Q: What does DFT (PBEsol) give for TiTaNbMo6 (space group P312)?
A: The formation energy is -0.11 eV/atom.

Q: What does revTPSS give for AgSbTe2 (space group C2/m) (remark: doubtful: it includes the strain energy of another functional's geometry)?
A: The formation energy is -0.05 eV/atom.
Experiment gives AgSbTe2 (Fm-3m) a formation enthalpy of -44.5 kJ/mol (298 K, EMF).

Task: estimate the vdW-DF3-opt2 result for Au3AgIn5 (space group I-4m2) (remark: doubtful: it includes the strain energy of another functional's geometry).
Answer: formation energy -0.17 eV/atom

Task: estimate the hybrid DFT (HSE06) result for CoPd2 (space group C2/m) (remark: doubtful: it includes the strain energy of another functional's geometry).
Answer: formation energy -0.27 eV/atom